Simulation summary

formula; symmetry; system; method; result
SrPdP; P-6m2; -; DFT-r2SCAN; "permittivity at 633 nm (ε1) 0.80; permittivity at 633 nm (ε2) 8.0"
Sn₃Se₃S; Cmcm; -; r2SCAN+rVV10; states at the Fermi level 0.43 per eV per atom
IrMgSb; F4̄3m; 121Sb Mössbauer spectrum; DFT-r2SCAN; "isomer shift against InSb (Sb) 2.04 mm/s; quadrupole coupling (Sb) 0.00 mm/s"
CaNpCl6; C2/m; -; r2SCAN+rVV10 shifted to the HSE06 gap; "refractive index at 589 nm (along b) 1.76; refractive index at 589 nm (at 37° from a) 1.79; refractive index at 589 nm (at 53° from c) 1.81"
CdBa₂O₂Br₂; C2/m; -; r2SCAN+rVV10 shifted to the HSE06 gap; "refractive index at long wavelengths 1.90; electronic permittivity 3.62; refractive index at 589 nm 1.94; birefringence at long wavelengths 0.020; birefringence at 589 nm 0.022; Abbe number 33"
ZnN₆; P2₁/c; -; r2SCAN+rVV10; "mean Bader charge (Zn) 1.30 e; mean Bader charge (N) -0.22 e"
CH2O2·HF; Pnma; -; r2SCAN+rVV10; "electron density of states mass 9.4 m_e; effective density of conduction states at 300 K 7.3e+20 per cm³; distance to the next conduction band 0.00 eV; hole mass 3.8 m_e; hole density of states mass 9.3 m_e; effective density of valence states at 300 K 7.1e+20 per cm³"
ZnRu₄Si₃; P4/mmm; -; DFT-r2SCAN; bulk modulus 264 GPa
ZnMg₃Ba₂Ge₄; P4̄m2; -; DFT-r2SCAN; "unscreened plasma energy of free electrons 4.56 eV; least unscreened plasma energy over polarisations 0.66 eV; lowest plasmon 11.94 eV; sunlight absorbed by an opaque piece 48 %; daylight through a 10 nm film 28 %; width of hyperbolic range 1.02 eV"
BiBa₅SbO₂; P4/mmm; -; r2SCAN+rVV10; formation energy -1.96 eV/atom
Heusler InMnPd₂; -; -; DFT-r2SCAN; "plasma frequency 7.35 eV; rms Fermi velocity 9.11 ×10⁵ m/s; resistivity times mean free path 8.51 ×10⁻¹⁶ Ω m²; spin polarisation of current 21 %"
La6Ga2ON; Fm-3m; -; r2SCAN+rVV10; "permittivity at 633 nm (ε1) -8.7; permittivity at 633 nm (ε2) 19"
C₁₀H₈CuN₂O₆PV; P1̄; -; r2SCAN+rVV10; "quadrupole coupling size (V) 5.18 MHz; highest NQR line (V) 1.10 MHz; field gradient Vzz (P) -3.72 ×10²¹ V/m²; field gradient's asymmetry (P) 0.62"
Tl₃Dy₅; P6₃/mcm; -; DFT-r2SCAN; states at the Fermi level 1.07 per eV per atom
U₃Ag₂S₈; C2/m; -; r2SCAN+rVV10; "hole mass (along b) 0.58 m_e; hole mass (at 2° from the normal to the ab plane) 14 m_e"
GaZn₆Ag₅; Immm; -; DFT-r2SCAN; formation energy -0.01 eV/atom